First-principles data

KWSbO<sub>6</sub> [Ima2, #46] was studied in the RPA on the volume (on r2SCAN's orbitals), where its equilibrium volume V<sub>0</sub> within the random phase approximation (RPA) equals 15.17 A^3/atom.

lithium germanide (Li<sub>4</sub>Ge<sub>3</sub>) [C2/m, #12] was studied in the RPA on the volume (on r2SCAN's orbitals), where its equilibrium volume V<sub>0</sub> within the random phase approximation (RPA) equals 16.89 A^3/atom.

zinc-blende beryllium telluride was studied in the RPA on the volume (on r2SCAN's orbitals), where its equilibrium volume V<sub>0</sub> within the random phase approximation (RPA) equals 22.29 A^3/atom.

Within the RPA on the volume (on r2SCAN's orbitals), W2B3 [Imm2] is found to have an equilibrium volume V<sub>0</sub> within the random phase approximation (RPA) of 9.67 A^3/atom.

Within the RPA on the volume (on PBEsol's orbitals), NaHgPO4 [Cmcm] is found to have an equilibrium volume V<sub>0</sub> within the random phase approximation (RPA) of 12.73 A^3/atom.

Within the RPA on the volume (on r2SCAN's orbitals), barium lanthanum oxide (Ba<sub>3</sub>La<sub>4</sub>O<sub>9</sub>) [R3, #146] is found to have an equilibrium volume V<sub>0</sub> within the random phase approximation (RPA) of 19.70 A^3/atom.

ZrFeCo [Imma] was studied in the RPA on the volume (on r2SCAN's orbitals), where its equilibrium volume V<sub>0</sub> within the random phase approximation (RPA) equals 14.41 A^3/atom.

Within the RPA on the volume (on r2SCAN's orbitals), NaOsO3 [Pnma] is found to have an equilibrium volume V<sub>0</sub> within the random phase approximation (RPA) of 10.78 A^3/atom.